DFT results

| Compound | Space group | Case | Method | Remark | Result |
|---|---|---|---|---|---|
| gaseous WCl4(NCO) | - | name: tetrachloro(isocyanato)tungsten | ωB97M-V//ωB97X-D3(BJ) | not checked against measurements | adiabatic IP 8.56 eV |
| wurtzite ZnO | P63mc | Cr on Zn's site, charge +2, spin 1, about C3v symmetry, nucleus: Zn with 4 O at 1.93 to 2.13 Å, 3.27 Å from the atom with the most spin, mean of 3 alike | DD-PBE0 on HSE06 geometries | - | ⁶⁷Zn quadrupolar coupling constant C_Q 27.6 MHz; net unpaired spin inside the atomic Voronoi polyhedron 0.003 electrons |
| Cu2LuSi2 | I4/mmm, #139 | r2SCAN-relaxed structure | DFT (r2SCAN) | - | a-axis ρ₀λ figure of merit in the constant-mean-free-path approximation 18.1 ×10⁻¹⁶ Ω m²; c-axis ρ₀λ figure of merit in the constant-mean-free-path approximation 18.1 ×10⁻¹⁶ Ω m²; resistivity scaling figure of merit ρλ (constant-λ approximation, from orientation-averaged σ) 18.1 ×10⁻¹⁶ Ω m² |
| substitutional Cl on Ti sites at the (011) twin boundary of C54-TiSi2 | - | one solute atom per 1.13 nm², Miller indices for the setting with short a, intermediate b and long c | DFT (PBEsol) | not checked against measurements; the solute relaxes over 1 Å off that site | segregation energy at the most stable site, relative to a substitutional site in bulk TiSi2 (negative = favorable segregation) -1.24 eV |
| bare Mo(110) | - | reaction MoOCl4 → MoOCl3* + Cl* at a full inhibitor layer of acetic acid (bound by AcOH → C2H3O* + O* + ½ H2; 3.9 per nm²), 1.54 nm² cell | optB88-vdW//r2SCAN+rVV10 | not checked against measurements; from a constrained structure, not a true saddle | saddle-point energy relative to the isolated reactants -1.83 eV |
| gaseous carbonyl fluoride (COF2) | - | F atom (bonded to C; one of 2 alike), isolated molecule | PBEsol ΔSCF on r2SCAN+rVV10 geometries | - | F 1s CEBE (vs. vacuum, calibrated to one measured line) 695.48 eV; F 1s core-level shift (CLS) from the line of F bound to H in gas-phase HF 1.17 eV |
| AlIr | Pm-3m, #221 | isolated 1.06 nm thick (110) slab, 5-atomic-layer slab, ordered O adsorption on the top side at a coverage of 7.9 × 10¹⁴ atoms/cm², conduction along [1-10] at 300 K | PBEsol + non-self-consistent spin-orbit coupling on rescaled r2SCAN geometries | not checked against measurements | G_ball/W (ΔE_F = -0.2 eV) 3.97 G₀/nm; G_ball/W (ΔE_F = -0.1 eV) 3.99 G₀/nm; G_ball/W (ΔE_F = +0.1 eV) 3.65 G₀/nm; G_ball/W (ΔE_F = +0.2 eV) 3.63 G₀/nm |
| gaseous Al(EtCp)⁺ | - | doublet, cation of: (ethylcyclopentadienyl)aluminium | ωB97X-D3(BJ) | - | minimum Al–C distance between central atom and ligand 2.122 Å; largest Al–C separation between centre and ligand 2.150 Å |
| amorphous ternary oxide containing gallium and zinc in a mole ratio of 5 to 1 | - | Ga atom (neighbours O at 1.81, 1.90 and 1.94 Å; nearest metal Ga at 3.06 Å; 1.97 Å from the defect) with the most spin in its sphere at an O vacancy (charge +1; the missing O was bonded to 3 Ga; nearest metals Ga at 1.6 Å, Ga at 2.0 Å, Ga at 2.1 Å, Zn at 3.1 Å and Ga at 3.1 Å) | DFT (r2SCAN) | not checked against measurements; a learned potential made the glass; this method's Ga and In couplings were 30 to 70% too small in two measured radicals; the isotropic part lacks core polarization; this form is never the stable one in HSE06 | ⁶⁹Ga isotropic hyperfine coupling constant 3205 MHz; principal ⁶⁹Ga hyperfine coupling constant of smallest magnitude 3131 MHz; principal value of A(⁶⁹Ga) with the second-largest magnitude 3132 MHz; gallium-69 principal hyperfine parameter A of largest magnitude 3351 MHz |
| clean TiN (100) facet | - | full inhibitor layer of pivalic acid (bound by tBuCOOH → C5H9O2* + ½ H2), surface cell area 1.78 nm², 3.9 molecules nm⁻² | r2SCAN+rVV10 | this method missed its lab check on layers' densities and losses; its electronic state is in doubt | mean reaction energy per molecule -2.42 eV; re-adsorption reaction energy of the least strongly bound molecule -1.04 eV |
| β-Si3N4(0001) with NH2 and NH coverages of 6.0 and 6.0 nm⁻² | - | etch step (*N)2(*NH)Si(CH3) + HF(g) → (*N)2SiF(CH3)···*NH2 (HF adding across the Si-N back bond (to *NH)), lateral cell size: 1.50 nm² | r2SCAN+rVV10 | - | newly formed Si–F bond distance in the product state 1.79 Å; newly formed N–H bond distance in the product state 1.04 Å |
| anatase polymorph of TiO2 with substitution of 1 Ti by Be and 2 O by F in every 16 formula units | - | most stable configuration found, fully relaxed cell, P1 symmetry | r2SCAN+rVV10 | not checked against measurements | effective coordination number (ECoN) of Ti 5.9; maximum Ti displacement from the ideal position 0.14 Å; maximum O displacement from the ideal position 0.17 Å; maximum F displacement from the ideal position 0.07 Å |
| Pbcn Hf0.5Zr0.5O2 (101) slab in vacuum (12 cation layers) | - | clean slab, Hf and Zr on alternating planes, indexed to a 4.9 × 5.7 × 5.2 Å bulk cell | r2SCAN+rVV10 | not checked against measurements | interlayer spacing between cation layers 7 and 8 (numbered from the surface with the higher vacuum level) 1.746 Å; interlayer spacing between cation layers 8 and 9 (numbered from the surface with the higher vacuum level) 1.874 Å; interlayer spacing between cation layers 9 and 10 (numbered from the surface with the higher vacuum level) 1.650 Å; interlayer spacing between cation layers 10 and 11 (numbered from the surface with the higher vacuum level) 2.111 Å; interlayer spacing between cation layers 11 and 12 (numbered from the surface with the higher vacuum level) 1.207 Å |
| silicon | Fd-3m, #227 | periodically ordered alloy containing 1 B_Si per 32 Si lattice sites, charge-neutral Si31B cell with I-43m symmetry, sheared on the (111) plane in the [11-2] direction, remaining stresses relaxed to zero | HSE06 on r2SCAN geometries | on a coarse k-mesh that may miss the band edges | bandgap between the highest occupied and lowest unoccupied states at the maximum of the r2SCAN stress–strain curve (zero if the guest species contributes free carriers) 0.00 eV |
| diamond (carbon) | - | interstitial C neighboring interstitial C, charge -1, spin 1/2, about C1 symmetry, nucleus: C with 4 C at 1.55 to 1.56 Å, 4.39 Å from the atom with the most spin | r2SCAN on HSE06 geometries | - | net unpaired spin inside the atomic Voronoi polyhedron 0.017 electrons |
| dissociation of adsorbed Al(CH3)Cl2 into Al(CH3)Cl* and Cl* on Al-terminated Al3Ta(110) | - | - | optB88-vdW//rev-vdW-DF2 | this method puts whole depositions too far uphill | reaction energy with each species adsorbed separately 0.49 eV |